zircon-type HfSiO₄, phosphorus replacing silicon complexed with aluminum replacing silicon, charge +1, spin 1/2, about Cs symmetry, nucleus: O with 1 Si at 1.63 Å and 2 Hf at 2.11 to 2.31 Å, 2.77 Å from the atom with the most spin, mean of 2 alike
functional: r2SCAN on HSE06 geometries
remark: in a test radical the isotropic part was over 25% off the all-electron value
isotropic ¹⁷O hyperfine coupling a: -6.35 MHz
axial ¹⁷O hyperfine coupling b (A∥ = a + 2b): -7.21 MHz

SiH₃Cl adsorbed on a PtSi(011) slab (axes b < a < c), Si-terminated and precovered with 5.1 F per nm², 1.58 nm² surface supercell
functional: RPBE//rev-vdW-DF2
remark: the same calculation in rev-vdW-DF2 missed its lab check on clean surfaces
adsorption energy (negative if bound): 0.28 eV
change in adsorption energy from the clean surface (positive if weaker): 0.10 eV

sapphire (Al₂O₃), hafnium replacing aluminum complexed with calcium replacing aluminum, charge +1, spin 1/2, about C1 symmetry, nucleus: O with 4 Al at 1.87 to 2.18 Å and 1 O at 2.12 Å, with the most spin
functional: DD-PBE0 on HSE06 geometries
isotropic ¹⁷O hyperfine coupling a: -66.8 MHz
axial ¹⁷O hyperfine coupling b (A∥ = a + 2b): -82.6 MHz
quadrupole coupling eQVzz/h of ¹⁷O: -8.55 MHz
net spin on the atom (in its Voronoi cell): 0.499 electrons

N on O's site near the interface of amorphous SiO2 on amorphous InGaZnO4, 0.8 Å into the amorphous InGaZnO4 from interface 1, at a site bonded to 1 Ga + 1 In + 1 Si
functional: DFT-r2SCAN
remark: one site in one model; includes a wider rearrangement of the stack; not converged with the cell's size; the same calculation in HSE06 missed its lab check
effective correlation energy U (charge +2): -0.58 eV
effective correlation energy U (charge +1): -0.33 eV

amorphous In-Ga-Zn-O (In:Ga:Zn = 1:3:6), Ga atom (bonded to 4 O; 3.24 Å from the defect) at an O vacancy (charge +2; the missing O was bonded to 2 Ga and 1 Zn; nearest metals Ga at 2.0 Å, Zn at 2.5 Å, Zn at 3.1 Å, Ga at 3.2 Å and Zn at 3.4 Å)
functional: LAK on r2SCAN geometries
remark: such values missed their lab check; a learned potential made the glass; includes a lasting rearrangement of the glass
quadrupole coupling C_Q of ⁷¹Ga: 17.6 MHz

an O vacancy near the interface of Al2O3 on In0.5Ga0.5As(110), 1.8 Å into the amorphous Al2O3 from interface 2, the lower (110) face of In0.5Ga0.5As against Al2O3, at a site bonded to 3 Al
functional: DFT-r2SCAN
remark: one site in one model; shallow levels aren't counted
stable charge across the gap of In0.5Ga0.5As: 0.00 e

perovskite-type CaTiO₃ in which cadmium replaces 1 of the calcium atoms in 8 formula units, zero stress, Pm, pseudocubic a ≤ b ≤ c, monodomain, 0 K, clamped
functional: DFT (LDA)
remark: the same calculation in r2SCAN+rVV10 missed its lab check; the perovskite cell's tilts and polarity may come from its cation order; the cell is polar, so this may be a frozen ferroelectric's response; r2SCAN+rVV10 overestimates undoped CaTiO3's permittivity
lowest principal static permittivity: 117
middle principal static permittivity: 142
highest principal static permittivity: 159

gas-phase dissociative electron attachment e⁻ + MoCpCl(CO) → MoCp(CO) + Cl⁻
functional: CCSD(T)//ωB97X-D3(BJ)
remark: not checked against measurements; some of this molecule's thresholds have a large triples correction; a ground state's spin is unsure
thermochemical threshold energy at 0 K: 0.94 eV

Si₂H₆(a) → SiH₃SiH₂(a) + H(a) on the Rh(111) surface with a preadsorbed fluorine density of 11.9 atoms/nm², 1.01 nm² surface supercell
functional: optB88-vdW//rev-vdW-DF2
remark: the same calculation in rev-vdW-DF2 missed its lab check on clean surfaces' barriers; an adsorbed state may be short-lived; it may split as it lands; the saddle has no imaginary mode on a rigid slab; a reactant or product has no intact minimum
activation barrier from the adsorbed reactant: 0.15 eV

Pd(111) (clean surface), N atom (in C6H18N3Ti; bonded to 2 C and Ti) of the adsorbed product of the step Ti(NMe2)4 → Ti(NMe2)3* + NMe2*, coverage 0.95 × 10¹⁴ cm⁻²
functional: r2SCAN ΔSCF on r2SCAN+rVV10 geometries
remark: its lab check passed, but had no case like this; the product may have lower forms
core-level N 1s binding energy (from the Fermi level, calibrated to one measured line): 397.77 eV

O1 Zn1, gallium replacing zinc complexed with silver replacing zinc, charge +1, spin 1/2, about C1 symmetry, nucleus: O with 3 Zn at 1.94 to 1.99 Å and 1 Ag at 2.08 Å, 2.08 Å from the atom with the most spin
functional: r2SCAN on HSE06 geometries
quadrupole coupling eQVzz/h of ¹⁷O: -1.84 MHz
net spin on the atom (in its Voronoi cell): 0.136 electrons

zinc- and oxygen-doped cubic rocksalt AlN (4.17% of cation sites and 4.17% of anion sites, respectively), zero external stress, random alloy modelled by one Al₄₆Zn₂N₄₆O₂ SQS
functional: HSE06 on r2SCAN+rVV10 geometries
remark: not checked against measurements
highest filled level relative to the wurtzite phase's (aligned at the anions): 0.71 eV
lowest empty level relative to the wurtzite phase's (aligned at the anions): 1.44 eV

BPSG dielectric containing three boron and two phosphorus atoms per 14 silicon atoms (represented by Si₂₈B₆P₄O₇₅), reaction B-O + CH3OH → B-OCH3 + H-O of one molecule with one B-O bond, for cleavage of one typical 1.36 Å bond between the B under attack (bound to 3 O) and the departing O (bound to 1 B and 1 Si, bond angle 139°)
functional: r2SCAN on r2SCAN+rVV10 geometries
remark: barely checked against measurements; the glass is a bond-switching model; probably about 0.2 eV too low, to judge by coupled cluster on molecules
transition-state energy (relative to the free gas and the empty glass): 1.61 eV

amorphous In-Ga-Zn oxide (In:Ga:Zn = 10:1:1), O atom (bonded to 3 In; to 4 In without the defect; 3.59 Å from the defect) at an O vacancy with one H 2.5 Å away (charge -1; as H on metal; the missing O was bonded to 3 In and 1 Ga; the metals nearest to the vacant site are Ga at 1.6 Å, In at 2.1 Å, In at 2.2 Å, In at 2.4 Å and In at 3.6 Å)
functional: DFT-r2SCAN
remark: such values missed their lab check; a learned potential made the glass; the structure isn't a minimum in HSE06; metals trap two of the electrons, and in HSE06 such forms are almost never as stable as charge +1; the sign means little, as η is near 1
quadrupole coupling C_Q of ¹⁷O: -1.04 MHz
field-gradient asymmetry η: 0.96

substitutional H on an O site in amorphous indium yttrium oxide (In/Y = 5/1), In–H–In bridge in charge state -1, bonds of 1.88 and 1.93 Å, min. H···O separation 2.35 Å
functional: DFT-r2SCAN
remark: a learned potential made the glass; this method's wavenumbers just missed their lab check
highest harmonic wavenumber of H: 1246 cm-1
Bader charge of H: -0.45 e

Al1 N1, palladium replacing aluminum, defect charge of -3
functional: DFT-r2SCAN
on-site force constant of Pd (softest direction): 3.2 eV/Å²
on-site force constant of Pd (intermediate direction): 5.4 eV/Å²
on-site force constant of Pd (stiffest direction): 10.8 eV/Å²

amorphous In-Ga-Zn-O (In:Ga:Zn = 5:1:6), In atom (with a share of the trapped electrons; neighbours O at 2.14, 2.15 and 2.20 Å; nearest metal Ga at 2.77 Å; 1.7 Å from the defect) at an O vacancy holding one H (charge -1; as H on metal; the missing O was bonded to 2 In and 1 Ga; nearest metals Ga at 1.6 Å, In at 1.7 Å, In at 2.4 Å, Zn at 3.3 Å and Zn at 3.7 Å)
functional: HSE06 ΔSCF on r2SCAN geometries
remark: not checked against measurements; a learned potential made the glass; it may ionize in a larger cell; metals trap two of the electrons, and in HSE06 such forms are almost never as stable as charge +1; without the cell's charged background, about 0.2 eV higher per unit of positive charge
core-level In 3d binding-energy shift (relative to its element's mean in the defect-free film): -0.44 eV

Ga1 P1, gallium on the phosphorus site, charge +1, spin 3/2, about Td symmetry, nucleus: P with 4 Ga at 2.36 Å, 6.68 Å from the atom with the most spin, mean of 12 alike
functional: DFT-HSE06
remark: the ground state is unsure; the isotropic part lacks core polarization
principal ³¹P hyperfine value (smallest in size): 0.25 MHz
principal ³¹P hyperfine value (middle in size): -0.83 MHz
principal ³¹P hyperfine value (largest in size): -1.08 MHz

CuAu-I ordered InGaAs₂ (P4̄m2), arsenic vacancy complexed with zinc replacing gallium, ordered alloy, lowest-energy configuration for each charge state
functional: DD-r2SCAN
remark: not checked against measurements
lowest principal value of the elastic dipole (positive if it expands the crystal) (charge 0): -12.3 eV
middle principal value of the elastic dipole (positive if it expands the crystal) (charge 0): -3.5 eV
highest principal value of the elastic dipole (positive if it expands the crystal) (charge 0): 1.0 eV

cubic In₂O₃, fluorine interstitial defect complexed with zinc replacing indium, charge -1, spin 1/2, on the In site with 6 O at a mean 2.18 Å, about C1 symmetry, nucleus: F with 2 In at 2.13 to 2.15 Å and 1 O at 2.34 Å, part of the defect, 2.34 Å from the atom with the most spin
functional: r2SCAN on HSE06 geometries
remark: in a test radical the isotropic part was over 25% off the all-electron value
isotropic ¹⁹F hyperfine coupling a: 122 MHz
axial ¹⁹F hyperfine coupling b (A∥ = a + 2b): 119 MHz

bare monoclinic ZrO2(-111), C atom (bonded to 2 H, C and Al, and to Zr of the surface) of intact adsorbed AlEt3, coverage 0.75 per nm²
functional: r2SCAN ΔSCF on r2SCAN+rVV10 geometries
remark: its lab check passed, but had no case like this
core-level C 1s binding energy (from the vacuum level of the adsorbate-free surface, calibrated to one measured line): 288.60 eV

h-BN, carbon replacing nitrogen complexed with carbon replacing boron, expt. lattice, Q = 0
functional: DFT-r2SCAN
Bader charge of N (mean over 2 atoms 1.9 Å from the defect's centre): -1.86 e
Bader charge of B (mean over 2 atoms 2.0 Å from the defect's centre): 2.12 e
Bader charge of B (mean over 2 atoms 2.6 Å from the defect's centre): 2.21 e
Bader charge of N (mean over 2 atoms 2.6 Å from the defect's centre): -2.21 e
Bader charge of B (mean over 2 atoms 3.1 Å from the defect's centre): 2.22 e
Bader charge of N (mean over 2 atoms 3.2 Å from the defect's centre): -2.21 e

amorphous InGaZnO4 (cooled at 270 K/ps), Zn atom (bonded to 4 O; 2.76 Å from the defect) at interstitial H (charge -1; as a hydroxyl; nearest metals In at 2.4 Å, In at 2.6 Å, Zn at 2.6 Å, Zn at 2.8 Å and Ga at 2.9 Å)
functional: LAK on r2SCAN geometries
remark: such values missed their lab check; a learned potential made the glass; it may ionize in a larger cell; metals trap two of the electrons, and in HSE06 such forms are almost never as stable as charge +1; includes a lasting rearrangement of the glass
quadrupole coupling C_Q of ⁶⁷Zn: -28.2 MHz

W(110), with half a layer of O in threefold hollows (2×1), surface W atom (bonded to 10 W, and to Cl and Hf of the adsorbate; 1.1 Å below the adsorbate-free surface's top heavy atom) beside the adsorbed product of the step HfCl4 → HfCl3* + Cl*, coverage 0.88 per nm²
functional: PBEsol ΔSCF on r2SCAN+rVV10 geometries
remark: its lab check passed, but had no case like this; the product may have lower forms
core-level W 4f7/2 binding energy (from the Fermi level, calibrated to one measured line): 31.27 eV
core-level W 4f7/2 binding-energy shift (relative to the substrate's own line): -0.12 eV